Simulation summary

According to HSE06, the β-BaMo2TeO9(100) surface (outermost layer O (out of 3 O), subsurface 2 O (out of 3 O) and Mo2O, from the bulk band edges) has an electron affinity of 5.07 eV.
According to r2SCAN, the (111) surface of low-temperature monoclinic BaBiO3 (P21/c) (ending in 2 O over 2 O and O, from the bulk band edges) has an electron affinity of 4.46 eV.
At the r2SCAN+U level, the iron aluminate(110) surface (I41/amd, tetragonal) (outermost layer half a layer of Fe, subsurface 2 O, from the bulk band edges) shows an electron affinity of 1.40 eV.
According to HSE06, the (10-1) surface of Sn4Se3S (Pm) (ending in Sn over Sn and Se, from the bulk band edges) has an electron affinity of 3.70 eV.
According to HSE06, the (10-10) surface of BaO (P63/mmc) (ending in BaO over BaO, from the bulk band edges) has an electron affinity of 0.16 eV. As measured, BaO (Fm-3m) has an electron affinity of 1 eV.
At the HSE06 level, the BaMg2P2(10-10) surface (P-3m1, trigonal) (outermost layer half a layer of Ba, subsurface MgP, from the bulk band edges) shows an electron affinity of 1.37 eV.
According to HSE06, the defect chalcopyrite zinc gallium telluride(100) surface (outermost layer 2 Te, subsurface ZnGa2, from the bulk band edges) has an electron affinity of 4.20 eV.
According to r2SCAN+rVV10, the scandium(III) telluride(10-1) surface (C2/m, monoclinic) (outermost layer Sc2Te3, subsurface Sc2Te3, from the bulk band edges) has an electron affinity of 4.67 eV.
At the r2SCAN level, the orthorhombic strontium plumbate(001) surface (Pnma, orthorhombic) (outermost layer 2 O, subsurface O, from the bulk band edges) shows an electron affinity of 5.15 eV.
At the r2SCAN+rVV10 level, the (001) surface of SiS2 (P21/c) (ending in 2 S over S, from the bulk band edges) shows an electron affinity of 3.24 eV.
According to HSE06, the zirconium tetrafluoride(010) surface (P21/c, monoclinic) (outermost layer 2 F, subsurface ZrF, from the bulk band edges) has an electron affinity of 4.63 eV.
At the HSE06 level, the Ba2CaTeO6(100) surface (Fm-3m, cubic) (outermost layer CaTeO4, subsurface O, from the bulk band edges) shows an electron affinity of 1.09 eV.